First-principles data

Compound, Symmetry, Method, Remark, Result, experiment
TiS3, P21/m, ωB97X, -, theoretical energy band gap 5.66 eV, band gap = 1.3 eV
Mg2Hf3Cu, P4/mmm, r2SCAN, -, theoretical energy band gap 0.00 eV, -
orthorhombic YCo₂B₂, Fddd, HSE12s, -, density of states N(E) averaged over approximately EF ± 0.2 eV 0.305 states/eV per atom, -
rhombohedral CdZn₄Te₅, R3m, r2SCAN, -, theoretical energy band gap 1.43 eV, -
triclinic Bi₃AsO₄F₄, P1, HSE06+D3(BJ), -, electron band mass 0.63 m0, -
tetragonal LiCd₂GaSe₄, I4̄, LDA, doubtful: it includes the strain energy of another functional's geometry, ΔHf -0.70 eV atom⁻¹, -
tetragonal MgZr₂Si, P4/mmm, MS2, -, volume per atom 19.0 Å³ per atom, -
orthorhombic In₂Ga₂P₃Sb, Cmm2, PBEsol, -, volume per atom 24.7 Å³ per atom, -